diamond cubic Si (Fd-3m), Mn on Si's site, charge -1, spin 2, about Cs symmetry, nucleus: Si with 3 Si at 2.33 to 2.36 Å and 1 Mn at 2.47 Å, 2.47 Å from the atom with the most spin
functional: DD-PBE0 on HSE06 geometries
remark: may be spin-contaminated
net spin within the atom's Voronoi cell: -0.132 electrons